DFT results

| formula | system | method | remark | E_vac − E_VBM [eV] |
|---|---|---|---|---|
| ScSbSe₂Te | ultrathin sheet | HSE06 | doubtful | 5.10 |
| As2Se3 | sheet | PBE | - | 5.19 |
| Ti2Se3S3 | sheet | PBE+SOC | doubtful | 5.18 |
| GeS | ultrathin sheet | PBE+SOC | - | 4.46 |
| CoCl₂ | ultrathin sheet, uniaxial ε = +2% along the shortest lattice translation | PBE | - | 6.29 |
| BAs | sheet | HSEsol | - | 5.27 |
| Sb₄SeTe₅ | ultrathin sheet, +1% equibiaxial in-plane strain | PBE0@PBE | - | 5.55 |
| BiSbS₃ | ultrathin sheet, +3% equibiaxial in-plane strain | PBEsol+D3(BJ) | doubtful | 6.11 |
| WSeTe | ultrathin sheet, +1% equibiaxial in-plane strain | PBEsol | doubtful | 5.36 |
| GaSBr | sheet, on the lattice of CrSBr | HSE06 | - | 6.40 |
| SnZrN₂Cl₂ | ultrathin sheet, +2% equibiaxial in-plane strain | PBEsol | - | 7.07 |
| ScCl₃ | ultrathin sheet | LDA | - | 8.14 |
| BN | ultrathin sheet | SCAN | - | 6.05 |
| CrGeTe₃ | ultrathin sheet, -1.2% equibiaxial in-plane strain | LDA | - | 4.94 |
| HfSe2 | sheet | PW91 | - | 5.70 |
| GeSb₂Se₄ | ultrathin sheet | r2SCAN | doubtful | 4.94 |